First-principles data

* near-interface C adatom dangling bond over second-layer C, 3 × Si back bonds, SiO2 on polar 4H-SiC, 0.5 Å into the amorphous SiO2 from interface 1, the Si face, (0001), of 4H-SiC against SiO2, total charge 0, reaction: among the atoms of C• + H2O, a step that breaks Si-C and O-H and forms C-H: HISS (remark: one path at one site in one model; not checked against measurements) final-state energy, E_FS, with the bare neutral dangling bond and H2O in the gas phase as the energy zero -3.39 eV
* a Si dangling bond (backed by three O) near the interface of SiO2 on Si(001) (model 4), 3.3 Å into the amorphous SiO2 from interface 1, total charge 0, reaction: Si• + H2O → Si-OH + H: r2SCAN (remark: one path at one site in one model; the bonds that change differ from those named; only one step of a longer route, starting from an intermediate; not checked against measurements) final-state energy, E_FS, with the bare neutral dangling bond and H2O in the gas phase as the energy zero -0.65 eV